At the HSE06 level, Ti2GeN(11-20) in R-3m (6.0 Å film) shows a work function of 3.7 eV.
At the r2SCAN level, a neutral Al vacancy (site 6 of 6) in Al3NP2 in P3m1 (48-atom cell) (remark: doubtful: the moment doesn't fit the electron count, so bands are partly filled on this k-mesh) shows a net spin moment of the cell of 1.991 μB and a largest spin moment on one atom of 0.437 μB.
At the PBEsol level, N substituting for O (NO) (next to 1 B and 1 P) in stillwellite-type barium borophosphate (1 in 15) shows a net spin moment of the cell of 1 μB and a largest spin moment on one atom of 0.369 μB.
According to PBEsol, As substituting for P (AsP) in a sheet of AgP2F12 (1 in 6) has a substitution energy of 3.0 eV.
At the r2SCAN level, neutral antisite Pd on the Al sublattice (PdAl) (14-fold site) in Pd4CuAl3 in P4/mmm (32-atom cell) shows a mean outward shift of the defect site's first shell of neighbours of 0.041 Å and a largest shift of a host atom of 0.097 Å.
According to r2SCAN, neutral antisite P on the S sublattice (PS) in a sheet of YZnPS (32-atom cell) has a height between the outermost atoms of 9.524 Å, a mean outward shift of the defect site's first shell of neighbours of 0.059 Å and a largest shift of a host atom of 0.060 Å.
According to LDA, TiGeO4(100) in I-4m2 (9.3 Å film) has an ionization energy of 7.3 eV.
According to r2SCAN, In substituting for Sn (InSn) in A15 Mo3Sn (1 in 8) has a lattice constant a of 5.093 Å, a mean distance from the doped site to its 12 nearest neighbours of 2.847 Å and a change in volume per atom of -0.053 %.
At the PBEsol level, Sc3CoGa3Sn2 in P-62m shows a density of states within about 0.2 eV of the Fermi level of 0.392 states/eV per atom, a shear modulus (Hill average) of 53.37 GPa, a Young's modulus (Hill average) of 132.9 GPa, an elastic constant C11 of 140.4 GPa, an elastic constant C12 of 62.02 GPa and an elastic constant C13 of 54.15 GPa.
At the HSE06 level, Pt5NiCu4 in P4/mmm shows a net moment of 0.2 μB/atom.
At the HSE06 level, Ir2Si(001) in Pnma (3.8 Å film) (remark: doubtful) shows an electron affinity of 4.7 eV.
At the MS2 level, HfP2O6ClF in P3m1 (remark: doubtful: it includes the strain energy of another functional's geometry) shows an energy of formation of -2.5 eV/atom.
According to rev-vdW-DF2, a freestanding sheet of Sn4PtS3Se7 in Cm (2 layers) has a calculated smallest direct gap of 0.785 eV.
According to r2SCAN, V7Co in I4/mmm has a lattice constant a of 4.149 Å, a lattice constant c of 11.80 Å, a density of 6.795 g/cm³, a mean distance to the nearest neighbour of 2.531 Å and a shortest distance between two atoms of 2.530 Å.
At the r2SCAN level, Zr substituting for Sc (ZrSc) (8-fold site) in Sc5Si3 in P6_3/mcm (1 in 30) shows a lattice constant a of 7.889 Å, a lattice constant c of 5.833 Å, a mean distance from the doped site to its 8 nearest neighbours of 2.851 Å and a change in volume per atom of 0.015 %.
At the PBEsol level, YPdGe2 in P21/m (remark: doubtful: it relaxed to a cell whose proportions differ from the given one's by over 8%) shows a calculated band gap of 0.0 eV.
According to r2SCAN, Mn substituting for Al (MnAl) in Ti2AlC MAX phase in P6_3/mmc (12.5% Mn) has a density of states within about 0.4 eV of the Fermi level of 0.439 states/eV per atom, a spin polarisation near the Fermi level of 2.63 %, a net spin moment of the cell of 4.239 μB and a largest spin moment on one atom of 4.208 μB.
At the AM05 level, Pb substituting for Sn (PbSn) in silver zinc tin sulfide in I-4 (1 in 4) (remark: doubtful: it includes the strain energy of another functional's geometry) shows a substitution energy of 1.0 eV.
At the r2SCAN level, Zr2Ru3NiSi2Ge in Amm2 shows an elastic Debye temperature of 399.4 K.
According to PBEsol+D3, neutral interstitial Li (Li_i) in M-carbon (C) (32-atom cell) has a net spin moment of the cell of 0.999 μB and a largest spin moment on one atom of 0.264 μB.
According to HSE06, a (010) film of Mg2Zn3Al2 (about 10 Å thick (on the ordered crystal's own axes), with Ag for the outermost Mg) (remark: doubtful) has a work function of 4.3 eV.
At the r2SCAN level, GaAl3P2Sb2(010) in Cm (10.3 Å film) shows an electron affinity of 4.3 eV.
According to r2SCAN, La3FeAl3Si2 in P-62m has a density of states within about 0.2 eV of the Fermi level of 0.530 states/eV per atom.
At the PBEsol level, SrSn2Se3 in P-3m1 shows a volume of 28 Å³/atom.
According to r2SCAN, a neutral Nb vacancy defect (VNb) (next to 5 Nb and 3 Rh) in Nb4Rh in R-3m (35-atom cell) has a density of states within about 0.4 eV of the Fermi level of 0.864 states/eV per atom.
According to HISS, Hg2ZnO3(100) in Cmc2_1 (10.5 Å film) has a calculated smallest direct gap of 1.971 eV.
According to r2SCAN, Ca3Ni7Ge2 in R-3m has a density of 6.221 g/cm³, a mean distance to the nearest neighbour of 2.521 Å, a lattice constant a of 5.198 Å, a lattice constant c of 23.14 Å and a mean distance from Ge to its 6 nearest neighbours of 2.369 Å.
According to HSE06, a neutral Cu vacancy defect (VCu) (site 3 of 3) in NiCu3 in C2/m (32-atom cell, Cu-rich) (remark: doubtful: it includes the strain energy of another functional's geometry) has a defect formation energy of 1.3 eV.
According to MACE-MPA-0 (machine-learned potential), Sn substituting for Ga (SnGa) in Co2Ga2Ge in P-3m1 (1 in 12) has a substitution energy of 0.5 eV.
According to LDA, Sb substituting for Ga (SbGa) in rocksalt gallium nitride (1 in 27) has a calculated gap between filled and empty levels of 0.204 eV.
According to PBEsol, neutral antisite Sb on the P sublattice (SbP) in Ti4N2PSb in P-6m2 (32-atom cell) has a density of states within about 0.4 eV of the Fermi level of 0.513 states/eV per atom.
At the r2SCAN level, Nb substituting for Cu (NbCu) (site 2 of 2) in kesterite Cu2ZnGeTe4 (1 in 8) (remark: doubtful: the moment doesn't fit the electron count, so bands are partly filled on this k-mesh) shows a net spin moment of the cell of 0.965 μB and a largest spin moment on one atom of 0.962 μB.